{"formula": "(110) MgPtAs surface", "sg": "#216", "case": "slab thickness = 10.7 Å", "xc": "vdW-DF3-opt2", "remark": "doubtful: it includes the strain energy of another functional's geometry", "surface energy [J/m²]": 1.01}
{"formula": "Pd5Se", "sg": "#12", "xc": "DFT (LDA)", "density of states within about 0.2 eV of the Fermi level [states/eV per atom]": 0.784}
{"formula": "VAu8", "sg": "#139", "xc": "DFT-PBEsol", "remark": "not the ground state", "net moment [μB per atom]": 0.32}
{"formula": "MgAgAs-type TiPtGe", "case": "Ta atom occupying a Ge lattice site, substituted fraction x = 1/8", "xc": "DFT-PBEsol", "substitution energy [eV]": 3.54}
{"formula": "(100) TiPtAuCu surface", "sg": "#119", "case": "slab thickness = 7.8 Å", "xc": "r²SCAN+SOC", "density of states within about 0.2 eV of the Fermi level [states/eV per atom]": 0.805}
{"formula": "Ti3Fe4P4", "sg": "#71", "case": "vanadium atom occupying a Ti lattice site (6-fold site), substituted fraction x = 1/9", "xc": "DFT-PBEsol", "density of states within about 0.4 eV of the Fermi level [states/eV per atom]": 0.740}
{"formula": "Mn2Fe2CoPd2Ni", "sg": "#69", "xc": "MACE-MPA-0 (machine-learned potential)", "shear modulus (Hill average) [GPa]": 70.09, "Young's modulus (Hill average) [GPa]": 181.8, "highest zone-centre vibration of the computed cell [cm⁻¹]": 261.4, "Poisson's ratio (Hill average)": 0.297, "longitudinal speed of sound in a polycrystal [km/s]": 5.269, "transverse speed of sound in a polycrystal [km/s]": 2.833}
{"formula": "roquesite (copper indium sulfide)", "case": "Li atom occupying a Cu lattice site, substituted fraction x = 1/8", "xc": "DFT-HSE06", "remark": "doubtful: it includes the strain energy of another functional's geometry", "substitution energy [eV]": -1.73}